Simulation summary

HSE06 + Boltzmann transport with a constant relaxation time predicts that C14 Laves phase KAu2 (space group P63/mmc) (r2SCAN structure) (remark: the same calculation in r2SCAN missed its lab check on Hall coefficients for a constant mean free path) has an ordinary Hall effect (OHE) coefficient in a weak a-axis magnetic field at 295 K (negative for electrons) of -1.18 ×10⁻¹⁰ m³/C, an ordinary part of the weak-field Hall coefficient at 295 K for H//c (RH < 0 if electron-like) of -3.97 ×10⁻¹⁰ m³/C and a direction-averaged ordinary low-field Hall coefficient RH at 295 K (negative for electrons) of -2.11 ×10⁻¹⁰ m³/C.
PBEsol + Boltzmann transport with a constant mean free path predicts that orthorhombic SnIrY (space group Pnma, no. 62) (r2SCAN structure, axes b < a < c) (remark: the same calculation in r2SCAN missed its lab check; a component's sign depends on the scattering that is assumed; so anisotropic that a polycrystal's value can lie far from the mean) has an ordinary Hall effect (OHE) coefficient in a weak a-axis magnetic field at 295 K (negative for electrons) of 2.55 ×10⁻¹⁰ m³/C, a weak-field ordinary Hall coefficient at 295 K with the magnetic field along the b axis of -0.921 ×10⁻¹⁰ m³/C, an ordinary part of the weak-field Hall coefficient at 295 K for H//c (RH < 0 if electron-like) of -0.042 ×10⁻¹⁰ m³/C and a direction-averaged ordinary low-field Hall coefficient RH at 295 K (negative for electrons) of 0.529 ×10⁻¹⁰ m³/C.
r2SCAN + Boltzmann transport with electron-phonon scattering gives AlB2-type vanadium diboride (remark: this method missed its lab check on Hall coefficients for a constant mean free path) an ordinary Hall effect (OHE) coefficient in a weak a-axis magnetic field at 295 K (negative for electrons) of -0.137 ×10⁻¹⁰ m³/C, an ordinary part of the weak-field Hall coefficient at 295 K for H//c (RH < 0 if electron-like) of -0.556 ×10⁻¹⁰ m³/C, a direction-averaged ordinary low-field Hall coefficient RH at 295 K (negative for electrons) of -0.276 ×10⁻¹⁰ m³/C and a phonon-limited μH at 295 K (from directional averages) of 3.5 cm² V⁻¹ s⁻¹.
LAK + Boltzmann transport with a constant mean free path gives orthorhombic PtLuSi (space group Pnma, no. 62) (r2SCAN structure, axes b < a < c) (remark: the same calculation in r2SCAN missed its lab check; so anisotropic that a polycrystal's value can lie far from the mean) an ordinary Hall effect (OHE) coefficient in a weak a-axis magnetic field at 295 K (negative for electrons) of 4.21 ×10⁻¹⁰ m³/C, a weak-field ordinary Hall coefficient at 295 K with the magnetic field along the b axis of 0.796 ×10⁻¹⁰ m³/C, an ordinary part of the weak-field Hall coefficient at 295 K for H//c (RH < 0 if electron-like) of 3.15 ×10⁻¹⁰ m³/C and a direction-averaged ordinary low-field Hall coefficient RH at 295 K (negative for electrons) of 2.72 ×10⁻¹⁰ m³/C.
PBEsol + Boltzmann transport with a constant mean free path predicts that orthorhombic La4C2Cl5 (space group Immm, no. 71) (r2SCAN structure, axes a < b < c) (remark: the same calculation in r2SCAN missed its lab check; without dispersion, so weakly bound layers or chains may lie too far apart; a component's sign depends on the scattering that is assumed; may not be converged; so anisotropic that a polycrystal's value can lie far from the mean; numerically unsure, as it hardly conducts in one direction) has an ordinary Hall effect (OHE) coefficient in a weak a-axis magnetic field at 295 K (negative for electrons) of 48.8 ×10⁻¹⁰ m³/C, a weak-field ordinary Hall coefficient at 295 K with the magnetic field along the b axis of -44.0 ×10⁻¹⁰ m³/C, an ordinary part of the weak-field Hall coefficient at 295 K for H//c (RH < 0 if electron-like) of -14.3 ×10⁻¹⁰ m³/C and a direction-averaged ordinary low-field Hall coefficient RH at 295 K (negative for electrons) of -3.15 ×10⁻¹⁰ m³/C.
LAK + Boltzmann transport with a constant relaxation time gives cubic Laves phase Al2La (space group Fd-3m) (r2SCAN structure) (remark: the same calculation in r2SCAN missed its lab check on Hall coefficients for a constant mean free path) a weak-field ordinary Hall coefficient at 295 K of 4.18 ×10⁻¹⁰ m³/C.
r2SCAN + SOC + Boltzmann transport with a constant mean free path predicts that θ-Ga2Cu (r2SCAN structure) (remark: the same calculation in r2SCAN missed its lab check; a component's sign depends on the scattering that is assumed) has an ordinary Hall effect (OHE) coefficient in a weak a-axis magnetic field at 295 K (negative for electrons) of -0.483 ×10⁻¹⁰ m³/C, an ordinary part of the weak-field Hall coefficient at 295 K for H//c (RH < 0 if electron-like) of 0.607 ×10⁻¹⁰ m³/C and a direction-averaged ordinary low-field Hall coefficient RH at 295 K (negative for electrons) of -0.120 ×10⁻¹⁰ m³/C.
r2SCAN + Boltzmann transport with a constant relaxation time predicts that CsCl-type LaAg (space group Pm-3m) (r2SCAN structure) (remark: this method missed its lab check on Hall coefficients for a constant mean free path; the lattice has imaginary phonons at 295 K in one or more functionals) has a weak-field ordinary Hall coefficient at 295 K of 1.31 ×10⁻¹⁰ m³/C.
LAK + Boltzmann transport with a constant mean free path gives Na2Ca2Ta3O10 (space group I4/mmm) (r2SCAN structure) (remark: the same calculation in r2SCAN missed its lab check; the mean Hall coefficient's sign depends on the scattering that is assumed; may not be converged; so anisotropic that a polycrystal's value can lie far from the mean; numerically unsure, as it hardly conducts in one direction) an ordinary Hall effect (OHE) coefficient in a weak a-axis magnetic field at 295 K (negative for electrons) of -34.2 ×10⁻¹⁰ m³/C, an ordinary part of the weak-field Hall coefficient at 295 K for H//c (RH < 0 if electron-like) of -13.9 ×10⁻¹⁰ m³/C and a direction-averaged ordinary low-field Hall coefficient RH at 295 K (negative for electrons) of -27.5 ×10⁻¹⁰ m³/C.
PBEsol + Boltzmann transport with a constant mean free path predicts that C15 Mo2Hf (r2SCAN structure) (remark: the same calculation in r2SCAN missed its lab check) has a weak-field ordinary Hall coefficient at 295 K of 0.145 ×10⁻¹⁰ m³/C.
r2SCAN + Boltzmann transport with a constant relaxation time predicts that hexagonal SnCu2Li (space group P6_3/mmc, no. 194) (r2SCAN structure) (remark: this method missed its lab check on Hall coefficients for a constant mean free path) has an ordinary Hall effect (OHE) coefficient in a weak a-axis magnetic field at 295 K (negative for electrons) of 1.59 ×10⁻¹⁰ m³/C, an ordinary part of the weak-field Hall coefficient at 295 K for H//c (RH < 0 if electron-like) of 4.30 ×10⁻¹⁰ m³/C and a direction-averaged ordinary low-field Hall coefficient RH at 295 K (negative for electrons) of 2.49 ×10⁻¹⁰ m³/C.
PBEsol + Boltzmann transport with a constant mean free path gives orthorhombic AuTe2I (space group Pmma, no. 51) (r2SCAN structure, axes b < c < a) (remark: the same calculation in r2SCAN missed its lab check; without dispersion, so weakly bound layers or chains may lie too far apart; its Fermi surface is small, so slight doping could change this greatly; so anisotropic that a polycrystal's value can lie far from the mean) an ordinary Hall effect (OHE) coefficient in a weak a-axis magnetic field at 295 K (negative for electrons) of 51.4 ×10⁻¹⁰ m³/C, a weak-field ordinary Hall coefficient at 295 K with the magnetic field along the b axis of -246 ×10⁻¹⁰ m³/C, an ordinary part of the weak-field Hall coefficient at 295 K for H//c (RH < 0 if electron-like) of -74.7 ×10⁻¹⁰ m³/C and a direction-averaged ordinary low-field Hall coefficient RH at 295 K (negative for electrons) of -89.7 ×10⁻¹⁰ m³/C.
HSE06 + Boltzmann transport with a constant relaxation time gives L12 Pd3Sc (space group Pm-3m, no. 221) (r2SCAN structure) (remark: the same calculation in r2SCAN missed its lab check on Hall coefficients for a constant mean free path) a weak-field ordinary Hall coefficient at 295 K of 0.842 ×10⁻¹⁰ m³/C.
LAK + Boltzmann transport with a constant mean free path predicts that hexagonal CuHf5Sb3 (space group P6_3/mcm, no. 193) (r2SCAN structure) (remark: the same calculation in r2SCAN missed its lab check; so anisotropic that a polycrystal's value can lie far from the mean) has an ordinary Hall effect (OHE) coefficient in a weak a-axis magnetic field at 295 K (negative for electrons) of 3.65 ×10⁻¹⁰ m³/C, an ordinary part of the weak-field Hall coefficient at 295 K for H//c (RH < 0 if electron-like) of -20.4 ×10⁻¹⁰ m³/C and a direction-averaged ordinary low-field Hall coefficient RH at 295 K (negative for electrons) of -4.36 ×10⁻¹⁰ m³/C.
r2SCAN + SOC + Boltzmann transport with a constant relaxation time gives orthorhombic SnSr (space group Cmcm, no. 63) (r2SCAN structure, axes c < a < b) (remark: the same calculation in r2SCAN missed its lab check on Hall coefficients for a constant mean free path; the mean Hall coefficient's sign depends on the scattering that is assumed; so anisotropic that a polycrystal's value can lie far from the mean) an ordinary Hall effect (OHE) coefficient in a weak a-axis magnetic field at 295 K (negative for electrons) of -8.20 ×10⁻¹⁰ m³/C, a weak-field ordinary Hall coefficient at 295 K with the magnetic field along the b axis of 15.1 ×10⁻¹⁰ m³/C, an ordinary part of the weak-field Hall coefficient at 295 K for H//c (RH < 0 if electron-like) of 1.79 ×10⁻¹⁰ m³/C and a direction-averaged ordinary low-field Hall coefficient RH at 295 K (negative for electrons) of 2.91 ×10⁻¹⁰ m³/C.
r2SCAN + SOC + Boltzmann transport with a constant mean free path gives monoclinic Bi2Pd2Sr (space group P2_1/m, no. 11) (r2SCAN structure, axes b < a < c) (remark: the same calculation in r2SCAN missed its lab check; without dispersion, so weakly bound layers or chains may lie too far apart; a component's sign depends on the scattering that is assumed; so anisotropic that a polycrystal's value can lie far from the mean) a direction-averaged ordinary low-field Hall coefficient RH at 295 K (negative for electrons) of 2.10 ×10⁻¹⁰ m³/C.
LAK + Boltzmann transport with a constant mean free path gives LuNiGa2 (space group Cmcm) (r2SCAN structure, axes a < c < b) (remark: the same calculation in r2SCAN missed its lab check) an ordinary Hall effect (OHE) coefficient in a weak a-axis magnetic field at 295 K (negative for electrons) of 2.04 ×10⁻¹⁰ m³/C, a weak-field ordinary Hall coefficient at 295 K with the magnetic field along the b axis of 6.41 ×10⁻¹⁰ m³/C, an ordinary part of the weak-field Hall coefficient at 295 K for H//c (RH < 0 if electron-like) of 2.63 ×10⁻¹⁰ m³/C and a direction-averaged ordinary low-field Hall coefficient RH at 295 K (negative for electrons) of 3.69 ×10⁻¹⁰ m³/C.
r2SCAN + Boltzmann transport with a constant mean free path predicts that cubic Bi2Pt3S2 (space group I2_13, no. 199) (r2SCAN structure) (remark: this method missed its lab check; the bands' parts of the mean Hall coefficient nearly cancel, so unequal scattering could change even its sign) has a weak-field ordinary Hall coefficient at 295 K of 1.36 ×10⁻¹⁰ m³/C.
r2SCAN + SOC + Boltzmann transport with a constant mean free path predicts that tetragonal GaZr2 (space group I4/mcm, no. 140) (r2SCAN structure) (remark: the same calculation in r2SCAN missed its lab check) has an ordinary Hall effect (OHE) coefficient in a weak a-axis magnetic field at 295 K (negative for electrons) of 0.737 ×10⁻¹⁰ m³/C, an ordinary part of the weak-field Hall coefficient at 295 K for H//c (RH < 0 if electron-like) of 3.62 ×10⁻¹⁰ m³/C and a direction-averaged ordinary low-field Hall coefficient RH at 295 K (negative for electrons) of 1.70 ×10⁻¹⁰ m³/C.
LAK + Boltzmann transport with a constant mean free path gives tetragonal Sn3Sr5 (space group I4/mcm, no. 140) (r2SCAN structure) (remark: the same calculation in r2SCAN missed its lab check; the structure isn't fully relaxed; its Fermi surface is small, so slight doping could change this greatly; a component's sign depends on the scattering that is assumed) an ordinary Hall effect (OHE) coefficient in a weak a-axis magnetic field at 295 K (negative for electrons) of -135 ×10⁻¹⁰ m³/C, an ordinary part of the weak-field Hall coefficient at 295 K for H//c (RH < 0 if electron-like) of -37.3 ×10⁻¹⁰ m³/C and a direction-averaged ordinary low-field Hall coefficient RH at 295 K (negative for electrons) of -103 ×10⁻¹⁰ m³/C.
r2SCAN + Boltzmann transport with a constant relaxation time predicts that orthorhombic perovskite NbSrO3 (r2SCAN structure, axes a < c < b) (remark: this method missed its lab check on Hall coefficients for a constant mean free path) has an ordinary Hall effect (OHE) coefficient in a weak a-axis magnetic field at 295 K (negative for electrons) of -3.03 ×10⁻¹⁰ m³/C, a weak-field ordinary Hall coefficient at 295 K with the magnetic field along the b axis of -2.93 ×10⁻¹⁰ m³/C, an ordinary part of the weak-field Hall coefficient at 295 K for H//c (RH < 0 if electron-like) of -3.00 ×10⁻¹⁰ m³/C and a direction-averaged ordinary low-field Hall coefficient RH at 295 K (negative for electrons) of -2.99 ×10⁻¹⁰ m³/C.
PBEsol + Boltzmann transport with a constant mean free path predicts that cubic AlZr3 (space group Pm-3m, no. 221) (r2SCAN structure) (remark: the same calculation in r2SCAN missed its lab check; the mean Hall coefficient's sign depends on the scattering that is assumed) has a weak-field ordinary Hall coefficient at 295 K of 2.26 ×10⁻¹⁰ m³/C.
r2SCAN + Boltzmann transport with electron-phonon scattering gives fcc elemental rhodium (remark: this method missed its lab check on Hall coefficients for a constant mean free path) a weak-field ordinary Hall coefficient at 295 K of 0.771 ×10⁻¹⁰ m³/C and a phonon-limited Hall mobility μH at 295 K of 17 cm² V⁻¹ s⁻¹.
RPBE + Boltzmann transport with electron-phonon scattering predicts that Rh2P (space group Fm-3m) (remark: the same calculation in r2SCAN missed its lab check on Hall coefficients for a constant mean free path) has a weak-field ordinary Hall coefficient at 295 K of 2.48 ×10⁻¹⁰ m³/C and a phonon-limited Hall mobility μH at 295 K of 56 cm² V⁻¹ s⁻¹.
PBEsol + Boltzmann transport with a constant mean free path predicts that orthorhombic La2Li2Ge3 (space group Cmcm, no. 63) (r2SCAN structure, axes a < c < b) (remark: the same calculation in r2SCAN missed its lab check; a component's sign depends on the scattering that is assumed; so anisotropic that a polycrystal's value can lie far from the mean) has an ordinary Hall effect (OHE) coefficient in a weak a-axis magnetic field at 295 K (negative for electrons) of -9.65 ×10⁻¹⁰ m³/C, a weak-field ordinary Hall coefficient at 295 K with the magnetic field along the b axis of 1.26 ×10⁻¹⁰ m³/C, an ordinary part of the weak-field Hall coefficient at 295 K for H//c (RH < 0 if electron-like) of 25.5 ×10⁻¹⁰ m³/C and a direction-averaged ordinary low-field Hall coefficient RH at 295 K (negative for electrons) of 5.70 ×10⁻¹⁰ m³/C.
LAK + Boltzmann transport with a constant relaxation time predicts that rhombohedral Ag4SrSb2 (space group R-3m, no. 166) (r2SCAN structure) (remark: the same calculation in r2SCAN missed its lab check on Hall coefficients for a constant mean free path; the mean Hall coefficient's sign depends on the scattering that is assumed) has an ordinary Hall effect (OHE) coefficient in a weak a-axis magnetic field at 295 K (negative for electrons) of -27.6 ×10⁻¹⁰ m³/C, an ordinary part of the weak-field Hall coefficient at 295 K for H//c (RH < 0 if electron-like) of 84.9 ×10⁻¹⁰ m³/C and a direction-averaged ordinary low-field Hall coefficient RH at 295 K (negative for electrons) of 9.92 ×10⁻¹⁰ m³/C.
r2SCAN + SOC + Boltzmann transport with a constant relaxation time predicts that hexagonal Co6LiGe6 (space group P6/mmm, no. 191) (r2SCAN structure) (remark: the same calculation in r2SCAN missed its lab check on Hall coefficients for a constant mean free path; the mean Hall coefficient's sign depends on the scattering that is assumed; so anisotropic that a polycrystal's value can lie far from the mean) has an ordinary Hall effect (OHE) coefficient in a weak a-axis magnetic field at 295 K (negative for electrons) of -1.06 ×10⁻¹⁰ m³/C, an ordinary part of the weak-field Hall coefficient at 295 K for H//c (RH < 0 if electron-like) of -10.9 ×10⁻¹⁰ m³/C and a direction-averaged ordinary low-field Hall coefficient RH at 295 K (negative for electrons) of -4.32 ×10⁻¹⁰ m³/C.
PBEsol + Boltzmann transport with a constant relaxation time predicts that B2 TiOs (space group Pm-3m) (r2SCAN structure) (remark: the same calculation in r2SCAN missed its lab check on Hall coefficients for a constant mean free path) has a weak-field ordinary Hall coefficient at 295 K of 5.24 ×10⁻¹⁰ m³/C.
HSE06 + Boltzmann transport with a constant mean free path predicts that L10 CdPd (r2SCAN structure) (remark: the same calculation in r2SCAN missed its lab check; the mean Hall coefficient's sign depends on the scattering that is assumed) has an ordinary Hall effect (OHE) coefficient in a weak a-axis magnetic field at 295 K (negative for electrons) of -0.533 ×10⁻¹⁰ m³/C, an ordinary part of the weak-field Hall coefficient at 295 K for H//c (RH < 0 if electron-like) of 1.09 ×10⁻¹⁰ m³/C and a direction-averaged ordinary low-field Hall coefficient RH at 295 K (negative for electrons) of 0.008 ×10⁻¹⁰ m³/C.
PBEsol + Boltzmann transport with electron-phonon scattering gives L21 InAg2Y (remark: the same calculation in r2SCAN missed its lab check on Hall coefficients for a constant mean free path) a weak-field ordinary Hall coefficient at 295 K of 0.598 ×10⁻¹⁰ m³/C and a phonon-limited Hall mobility μH at 295 K of 3.0 cm² V⁻¹ s⁻¹.
r2SCAN + SOC + Boltzmann transport with a constant relaxation time gives cubic perovskite Rh3ScB (r2SCAN structure) (remark: the same calculation in r2SCAN missed its lab check on Hall coefficients for a constant mean free path) a weak-field ordinary Hall coefficient at 295 K of 2.38 ×10⁻¹⁰ m³/C.
LAK + Boltzmann transport with a constant relaxation time predicts that tetragonal Ga4Ti2Zr (space group I4/mmm, no. 139) (r2SCAN structure) (remark: the same calculation in r2SCAN missed its lab check on Hall coefficients for a constant mean free path; so anisotropic that a polycrystal's value can lie far from the mean) has an ordinary Hall effect (OHE) coefficient in a weak a-axis magnetic field at 295 K (negative for electrons) of 3.07 ×10⁻¹⁰ m³/C, an ordinary part of the weak-field Hall coefficient at 295 K for H//c (RH < 0 if electron-like) of 3.97 ×10⁻¹⁰ m³/C and a direction-averaged ordinary low-field Hall coefficient RH at 295 K (negative for electrons) of 3.37 ×10⁻¹⁰ m³/C.